First-principles data

r2SCAN on HSE06 geometries run on bixbyite In2O3, Rh incorporated on the In sublattice, charge +2, spin 1, on the In site with 6 O at a mean 2.18 Å, about Ci symmetry, nucleus: In with 6 O at 2.10 to 2.45 Å, 3.39 Å from the atom with the most spin, mean of 2 alike finished: ¹¹⁵In nuclear quadrupole coupling constant = 232 MHz, local spin population from Voronoi analysis = 0.007 electrons
PBEsol on rescaled r2SCAN geometries run on hexagonal Ti2AlN [P6_3/mmc, no. 194], V_Al–O complex, O next to 3 Ti, including the vacancy's formation, O taken from H2O with release of H2, removed Al referred to the pure element (remark: not checked against measurements) finished: heat of solution without zero-point correction = 1.55 eV, solution energy E_sol with r²SCAN ZPE = 1.33 eV
harmonic transition-state theory on RPBE//rev-vdW-DF2 run on reaction Ru(CO)4* → Ru(CO)3* + CO* on Ru/Si-terminated CsCl-type RuSi(110) precovered with 5.1 Cl per nm², 0.97 nm² cell (remark: the layer rearranges into a higher form than its reference, and a lower one may exist; the barrier may be too high, as the path starts above the reactants' lowest state; the saddle has no imaginary mode on a rigid slab; may be too fast, as any rise to the separated fragments isn't counted) finished: log10 of the forward rate constant in s⁻¹ at 200 °C = 3.2, log10 of the forward rate constant in s⁻¹ at 300 °C = 4.8, log10 of the forward rate constant in s⁻¹ at 400 °C = 5.9
binary-encounter-Bethe (BEB) theory on G0W0 levels//ωB97X-D3(BJ) run on gaseous MoH(CO)2, name: dicarbonylhydridomolybdenum (remark: not checked against measurements) finished: σ_max (total electron-impact ionization) = 13.6 Å², electron kinetic energy at the ionisation cross-section peak (E_peak) = 76 eV